DFT (PBEsol) gives Sb₃GaS₄Te₂ (Cm) (in the In₃GaS₄Te₂ lattice) a density of states within about 0.2 eV of the Fermi level of 0.161 states/eV per atom.

PET-OMat-S (machine-learned potential) predicts that Hf2ZrIn3 (Cmmm) has a shear modulus (Hill average) of 47.50 GPa, a Young's modulus (Hill average) of 122.4 GPa, a Poisson's ratio (Hill average) of 0.288, a longitudinal speed of sound in a polycrystal of 3.988 km/s, a transverse speed of sound in a polycrystal of 2.174 km/s and an elastic Debye temperature of 258.3 K.

PET-OMAD-S (machine-learned potential) predicts that Al₃GaInAs₅ (Imm2) (remark: without LO-TO splitting) has a highest zone-center phonon frequency of 374 cm⁻¹.

DFT (LDA) gives B1 CsF (+1.6% uniaxial strain parallel to [001]) a mean electron effective mass of 0.40 electron masses.

MACE-MPA-0 (machine-learned potential) predicts that Zr₃SiSe (Cmcm) has a shear modulus (Hill average) of 51.96 GPa, a Young's modulus (Hill average) of 135.0 GPa, a Poisson's ratio (Hill average) of 0.299, a longitudinal speed of sound in a polycrystal of 5.418 km/s, a transverse speed of sound in a polycrystal of 2.902 km/s and an elastic Debye temperature of 352.6 K.

hybrid DFT (HSE06) gives KCsH₂Br₄ (I422) (in the CsKH₂Cl₄ lattice) (remark: doubtful: two programs disagree under PBEsol; without LO-TO splitting) a highest zone-center phonon frequency of 878 cm⁻¹.

DFT (PBEsol) gives Au₃RbSi (R3m) ((112̄0) biaxial strain, ε = +0.5%) a volume of 22.8 Å³ per atom.

r²SCAN+D3(BJ) gives Sn₂Hf₂Te₃S₅ (P1) a mean distance from Te to its 3 nearest neighbours of 2.899 Å.

DFT (PBEsol) predicts that Mg₃RbCsSiAs₄ (P2) has a formation energy of -0.56 eV per atom.

DFT (r2SCAN) gives AlB₂N₂P (I4̄m2) (+3% uniaxial strain parallel to [110]) a mean transverse strain of -0.690 %.

DFT (LDA) predicts that ZnAgCaSi₂ (I4̄m2) ((001) in-plane biaxial strain of +3%, no out-of-plane cell relaxation) (remark: without LO-TO splitting) has a highest zone-center phonon frequency of 441 cm⁻¹.

HISS predicts that GaFeGe (F4̄3m) has a volume of 14.5 Å³ per atom.

PET-OMat-S (machine-learned potential) gives HfZnLaAs₃ (P2₁/m) a shear modulus (Hill average) of 41.23 GPa, a Young's modulus (Hill average) of 102.7 GPa, a Poisson's ratio (Hill average) of 0.246, a longitudinal speed of sound in a polycrystal of 4.102 km/s, a transverse speed of sound in a polycrystal of 2.382 km/s and an elastic Debye temperature of 276.1 K.

HSE03 predicts that MoTi₂C₂Si (P3m1) has a density of states within about 0.4 eV of the Fermi level of 0.342 states/eV per atom.

SOGGA gives CuAg₂KO₂ (I4/mmm) (in the KNa₂CuO₂ lattice) a density of states within about 0.2 eV of the Fermi level of 0.149 states/eV per atom.

DFT (PBEsol) predicts that RhZrHf₂ (P4/mmm) has a density of states within about 0.2 eV of the Fermi level of 0.920 states/eV per atom, a shear modulus (Hill average) of 53.84 GPa, a Young's modulus (Hill average) of 142.6 GPa, an elastic constant C11 of 198.5 GPa, an elastic constant C12 of 122.5 GPa and an elastic constant C13 of 101.9 GPa.

DFT (LDA) gives Sc6WO12 (R-3) (+5.4% shear strain between [1-100] and [0001]) a calculated band gap of 3.05 eV.

DFT (r2SCAN) predicts that TaAg₃Se₂Te₂ (Cmm2) has a calculated smallest direct gap of 1.992 eV.

DFT (r2SCAN) gives SiGe₄C (P3m1) (at a pressure of 1.5 GPa) a lattice constant a of 3.727 Å, a lattice constant c of 9.193 Å, a density of 4.963 g/cm³, a mean distance to the nearest neighbour of 2.198 Å, a shortest distance from Si to its first shell of neighbours of 2.319 Å and a longest distance from Si to its first shell of neighbours of 2.394 Å.

rVV10 gives Si3GeTe4I4 (P1) a volume of 35.9 Å³ per atom.

PET-OMat-S+D3(BJ) (machine-learned potential) gives Ga₄ScN₅ (I4̄m2) a volume of 12.1 Å³ per atom.

r²SCAN+SOC predicts that RbTaF3 (Pm-3m) (-2.25% biaxial strain in the (001) plane) has a density of states within about 0.2 eV of the Fermi level of 0.936 states/eV per atom and a mean in-plane stress, positive in tension of -3.689 GPa.

DFT (r2SCAN) gives Co₄MnSc (F4̄3m) a formation energy of -0.27 eV per atom.

DFT (LDA) predicts that AlOsMoLi (F4̄3m) has a formation energy of -0.32 eV per atom.

DFT (r2SCAN) predicts that ZnAg₂Br₄ (I4̄) has a density of 4.841 g/cm³, a mean distance to the nearest neighbour of 2.504 Å, a lattice constant a of 5.952 Å, a lattice constant c of 11.63 Å and a mean distance from the Br site to its 3 nearest neighbours of 2.613 Å.

DFT (PBEsol) predicts that Mg₂CdS₂Se (R3m) (remark: without LO-TO splitting) has a highest zone-center phonon frequency of 336 cm⁻¹.

DFT (PBEsol) predicts that AlGaCu₂Se₃S (P1) has a mean electron effective mass of 0.10 electron masses.

DFT (r2SCAN) gives RbO₂Cl (Cmcm) ((001) biaxial strain, ε = -1%) a longest distance from O to its first shell of neighbours of 1.573 Å and a strain normal to the (001) plane of 0.769 %.

WC gives GaAuSr₄ (P4/mmm) a calculated band gap of 0.00 eV.

DFT (PBEsol) predicts that Fe3Se (Cmcm) has a bulk modulus of 147 GPa.

DFT (PBEsol) gives SnPbCdS₃ (Pmn2₁) a mean distance from Cd to its 6 nearest neighbours of 2.770 Å.

DFT (r2SCAN) predicts that InZn₃LaCa (P3m1) has an elastic constant C33 of 58.86 GPa, an elastic constant C44 of 29.97 GPa, a Poisson's ratio (Hill average) of 0.254, a longitudinal speed of sound in a polycrystal of 3.953 km/s, a transverse speed of sound in a polycrystal of 2.271 km/s and an elastic Debye temperature of 261.1 K.